First-principles data

Compound, Space group, Theory, Calculated direct band gap [eV]
Sn3Nb2Se10, #12, HISS, 0.570